compound & space group & case & theory & remark & isotropic ¹⁷O hyperfine coupling a [MHz] & axial ¹⁷O hyperfine coupling b (A∥ = a + 2b) [MHz] \\
\hline
hafnium(IV) oxide & Pca2$_{1}$ & Ta at the Hf position, charge 0, spin 1/2, about C1 symmetry, nucleus: O with 3 Hf at 2.03 to 2.14 Å, 3.47 Å from the atom with the most spin & r2SCAN on HSE06 geometries & the electron may be partly the host's own; in a test radical the isotropic part was over 25% off the all-electron value & -7.63 & -1.14 \\